DFT results

Bi$_2$Co$_3$S$_2$ (C2/m, #12) | r2SCAN+rVV10 | total magnetic moment per atom: 0.0 μB per atom
Fe5O7 (Cm) | r2SCAN+U | total magnetic moment per atom: 0.3 μB per atom
Ir$_2$MgO$_6$ (P4$_2$/mnm, #136) | r²SCAN | total magnetic moment per atom: 0.0 μB per atom
Ag3FeF8 (P1) | r²SCAN | total magnetic moment per atom: 0.0 μB per atom
CaCo4(TeO3)4Cl2 (C2/c) | r2SCAN+U+rVV10 | total magnetic moment per atom: 0.0 μB per atom
Cu3Au-type MnZn$_3$ | r²SCAN | total magnetic moment per atom: 0.0 μB per atom
CuMnO$_2$ (C2/m, #12) | r2SCAN+U | total magnetic moment per atom: 0.0 μB per atom
F$_2$MnS$_6$ (C2/m, #12) | r2SCAN+rVV10 | total magnetic moment per atom: 0.0 μB per atom